crystal; space group; case; method; remark; result
hydroxylated α-Al2O3(0001), with 15.3 bridging OH per nm²; -; "O atom (in C2H7OSi; bonded to H and Si; accepting an H bond from O, donating an H bond to O) of the adsorbed product of the step O-SiMe2(NMe2)* + H2O → O-SiMe2(OH)* + HNMe2 (earlier: SiMe2(NMe2)2 binds at O-H and loses NMe2 as HNMe2), coverage 0.73 per nm²"; HSE06 ΔSCF on r2SCAN+rVV10 geometries; "not checked against measurements; the product may have lower forms"; ΔBE(O 1s) vs. gas-phase H2O (reference O bonded to 2 H) -3.84 eV
h-BN; P63/mmc; Ga on B's site; G₀W₀@r2SCAN + r2SCAN+rVV10 relaxation energies; "may be too deep; the host's gap may be too narrow; not converged with the cell's size; not checked against measurements"; charge-state transition level (0/2-) referenced to the VBM 5.13 eV
SiHMe3 adsorbed on fluorinated monoclinic HfO2(-111), with 18.3 F per nm²; -; coverage 0.76 per nm², intact; ωB97M-V//r2SCAN+rVV10; "not checked against measurements; the surface is metastable, as it has a lower form; a bond of the surface opens"; binding energy to the surface (negative if bound) -0.84 eV
interstitial H in amorphous InGaZnO4 (cooled at 270 K/ps); -; charge -1, with H bonded to Zn at 1.67 Å, Zn at 1.68 Å, and 2.69 Å from the nearest O; DFT (r2SCAN); "a learned potential made the glass; this method's wavenumbers just missed their lab check"; "highest harmonic wavenumber of H 1485 cm⁻¹; net atomic charge of H from Bader analysis -0.42 e"
interstitial O2 in amorphous InGaZnO_x (In:Ga:Zn = 1:3:2); -; at a site beside a void where it rests at charge 0 as a triplet O2 molecule, with O bonded to no metal, and O bonded to no metal; HSE06 (relaxed in HSE06); "a learned potential made the glass; not checked against measurements, and a related check on crystals missed; one site in one model"; correlation energy U including structural relaxation -0.02 eV
clean (100)-oriented TiN surface; -; full inhibitor layer of trimethylamine (bound by NMe3 → C3H8N* + ½ H2), 1.78 nm² cell, 2.8 molecules per nm²; optB88-vdW//r2SCAN+rVV10; "r2SCAN+rVV10 missed its lab check on layers' densities and losses; its electronic state is in doubt; this layer may not form"; "average reaction energy per molecule -0.45 eV; reaction energy of re-inserting the least stable molecule into the layer -0.39 eV"
initially bare α-quartz SiO2(0001), closed by siloxane bridges, after adsorbing 4.9 HCl per nm²; -; 1.44 nm² cell; r2SCAN+rVV10; a rebuilt layer, which a real surface needn't reach; "valence band edge of the top half of the slab, referenced to the vacuum level -8.12 eV; local LUMO energy in the slab's upper half (vacuum level as zero) -1.58 eV"
gaseous Zn(NH2)2; -; name: diamidozinc; ωB97M-V//ωB97X-D3(BJ); -; cation relaxation energy (E_relaxed − E_neutral geometry) -0.46 eV
gas-phase reaction [InH2Et]2 → 2 InH2Et; -; -; a collision-limit estimate on CCSD(T)//PBE0-D3(BJ); not checked against measurements; "log₁₀ of the upper-bound high-pressure-limit rate coefficient in s⁻¹ at 200 °C 8.0; log₁₀ of the upper-bound high-pressure-limit rate coefficient in s⁻¹ at 300 °C 10.1; log₁₀ of the upper-bound high-pressure-limit rate coefficient in s⁻¹ at 400 °C 11.5"
interstitial O in amorphous In-Ga-Zn oxide (In:Ga:Zn = 2:3:1); -; at a site where it rests at charge 0 as a peroxide ion, with O bonded to In at 2.13 Å, In at 2.19 Å, and O bonded to Ga at 2.00 Å, Zn at 2.01 Å; hybrid DFT (HSE06); "a learned potential made the glass; not checked against measurements, and a related check on crystals missed; a single hole may be bound too weakly; one site in one model"; correlation energy U including structural relaxation -1.54 eV
gas-phase ion-pair formation e⁻ + GeH2Et2 → GeHEt2⁺ + H⁻ + e⁻; -; -; PBE0-D3(BJ)//ωB97X-D3(BJ); not checked against measurements; thermochemical threshold Eth(0 K) 9.42 eV
the gas-phase oxidative addition Pt(CH3)2(cod) + H2 → PtH2(CH3)2(cod); -; cod: 1,5-cyclooctadiene; ωB97M-V//ωB97X-D3(BJ); this method missed its lab check on activation energies; 298 K activation enthalpy for the singlet channel measured from the separated-reactant asymptote 101.8 kJ/mol
HI_ads → H_ads + I_ads on Al3Ta(110), Al-terminated; -; -; harmonic transition-state theory on RPBE//rev-vdW-DF2; no saddle, as the path falls straight to the products; "log10 k_fwd (s⁻¹) at 200 °C 12.9; log10 k_fwd (s⁻¹) at 300 °C 12.9; log10 k_fwd (s⁻¹) at 400 °C 12.9; base-10 logarithm of the per-site reverse rate constant in s⁻¹ at 300 °C and unit coverages 2.0; log10 of the probability of reaction per surface impingement from the gas at 300 °C -2.0"
a free-standing (010) film of 6 cation layers cut from polar orthorhombic (Pca21) ZrO2; -; polar axis c, with 1 H2O taken up on each face per 27 Å² cell; r2SCAN on r2SCAN+rVV10 geometries; the same calculation in r2SCAN+rVV10 missed its lab check; "surface formation energy (mean of both faces, relative to the crystal and free H2O at 0 K) 0.79 J m⁻²; ΔE per adsorbed H2O with respect to the clean film (negative when adsorption is favored) -1.797 eV"
OH⁻ pathway for Si–N cleavage of the SiO_xN_y model cluster Si(OSiH3)2(NH2)-NHSiH3 in water; -; 3 further explicit waters, etchant at 1 mol/L, associative path; ωB97M-V/SMD//B3LYP-D4; this method missed its lab check; "ΔG of the reactant complex vs. separated reactants (25 °C) 32.7 kJ/mol; free energy of the Si–O bond-forming transition state TS1 relative to the isolated reactants at 25 °C 48.4 kJ/mol; ΔG of the first intermediate (adduct) vs. separated reactants at 25 °C 9.8 kJ/mol; ΔG of TS2 vs. separated reactants (H transfer, 25 °C) 44.2 kJ/mol; G(INT2, adduct) − G(separated reactants) at 25 °C 37.4 kJ/mol; ΔG(separated reactants → Si-N cleavage TS3) at 25 °C 38.7 kJ/mol"
dissociative electron attachment to gas-phase RuO(OH)2 producing RuO(OH)⁻ and OH; -; -; PBE0-D3(BJ)//ωB97X-D3(BJ); "not checked against measurements; a ground state's spin is unsure"; thermochemical threshold Eth(0 K) 2.00 eV
Cl at the Σ11 (113)[1-10] symmetric tilt grain boundary in bcc Mo; -; interstitial, 1.01 solute atoms per nm²; DFT (r2SCAN); -; "minimum Cl–Mo separation 2.33 Å; Bader charge on the chlorine solute -0.90 e; dilation normal to the GB plane relative to the clean GB 0.10 Å"
fluorosilicate glass (SiOF) with 7 atomic percent fluorine (model composition Si36F8O68); -; reaction Si-F + H2 → Si-H + HF of one molecule with one Si-F bond, lowest found in a search over such bonds; r2SCAN+rVV10; "barely checked against measurements; the glass is a bond-switching model; probably about 0.2 eV too low, to judge by coupled cluster on molecules"; transition state energy ETS (referenced to the free gas and pristine glass) 2.45 eV
gaseous W(SiH3O)(OH)Cl2; -; -; PBE0-D3(BJ)//ωB97X-D3(BJ); strong spin-orbit coupling is left out; ΔEST (singlet minus triplet) 27.6 kJ/mol
reaction cyclo[CH(SiCl2)CHCHCHCH]* → (Cp)* + SiCl2* on Si-terminated Mo3Si(110); -; -; harmonic transition-state theory on RPBE//rev-vdW-DF2; the barrier may be far too high, as the path may not begin at the reactant's lowest pose; "log10 k_fwd (s⁻¹) at 200 °C 5.5; log10 k_fwd (s⁻¹) at 300 °C 7.1; log10 k_fwd (s⁻¹) at 400 °C 8.2; base-10 logarithm of the per-site reverse rate constant in s⁻¹ at 300 °C and unit coverages 6.9"
β-Ga2O3; -; point defect N_i, net spin 1 μB at charge +2 and 2 μB at charge +1, in a metastable form at charge +2; DFT (r2SCAN); such values missed their lab check; "effective phonon energy ħΩ in charge state +2, along the +2/+1 configuration coordinate 22 meV; Franck–Condon shift dFC in charge state +1, from the geometry of charge state +2 1.47 eV; Huang-Rhys parameter for charge state +1, from the relaxed geometry of charge state +2 54; effective phonon energy ħΩ in charge state +1, along the +2/+1 configuration coordinate 23 meV; 0 K emission peak width (FWHM) for capture of a CBM electron by the +2 charge state 0.47 eV"
one aluminum atom on an unsupported 1T-PtS2 monolayer with two sulfur vacancies, one on each side, at the closest possible distance; -; -; r2SCAN+rVV10; "not checked against measurements; the empty opening is metastable; leaving the opening costs more; a lower state that displaces an atom of the sheet isn't counted"; penetration barrier through the sheet from the most stable site 1.39 eV
the gas-phase dissociative ionization e⁻ + NiHBr → NiBr⁺ + H + 2 e⁻; -; -; PBE0-D3(BJ)//ωB97X-D3(BJ); "not checked against measurements; a ground state's spin is unsure"; thermochemical threshold Eth(0 K) 11.15 eV
4H-SiC; -; point defect O_i; DFT (r2SCAN); -; "minimum O–C interatomic distance in charge state 0 1.41 Å; minimum O–Si interatomic distance in charge state -2 1.77 Å"